Within r²SCAN-D4 on a saddle from the learned potential OrbMol-v2, the gas-phase reaction Hf(N(CH3)2)3Cp + cyclo[OSiH2OSiH2] → Hf(OSiH2OSiH2(cyclo[CHCHCHCHCH]))(N(CH3)2)3 (second reactant: a molecular model of a siloxane ring of two Si; surface modeled: silica) (remark: not checked against measurements; DFT didn't confirm this saddle) is found to have an electronic energy of the singlet transition state relative to the separated reactants of 41.9 kJ/mol.

NH2 adsorbed on bare Ge(111), with adatoms and rest atoms (2×2) (coverage 0.60 per nm², reacted: its N on 2 Ge, inserted into a surface bond, and in the surface 1 Ge-Ge bond opened) was studied in rev-vdW-DF2//r²SCAN+rVV10 (remark: the same calculation in r2SCAN+rVV10 missed its lab check; other products may be lower), where its E_ads for reactive adsorption from the gas phase (negative if exothermic) equals -2.93 eV.

the aqueous cleavage of the Si-Si bond of Si(OSiH3)(SiH3)(OH)-SiH3 (a cluster model of silicon with oxygen) by F⁻ (associative alternative to the lowest reaction path identified, at 1 M etchant with 3 more explicit waters) was studied in ωB97M-V/SMD//B3LYP-D4 (remark: this method missed its lab check; rough, as a constrained structure stands in for a saddle), where its ΔG‡(25 °C, largest rise from reactants or any earlier minimum) equals 41.4 kJ/mol.

cubic SrTiO3 (Pm-3m) with Si at 3.7% of the Ti positions and a dopant density of 6.2 × 10²⁰ /cm³ (neutral dopants in a periodic supercell, undoped r2SCAN lattice parameters, without SOC) was studied in LAK on r²SCAN geometries (remark: not checked against measurements), where its energy shift upon doping of the lowest component of the split valence band maximum equals -0.019 eV, its Bloch spectral weight of the lowest level of the split VBM equals 29 %, its doping shift ΔE_v of the second-lowest-energy component of the split VB edge equals 0.068 eV and its spectral weight carried by the second-lowest component of the split valence band maximum equals 69 %.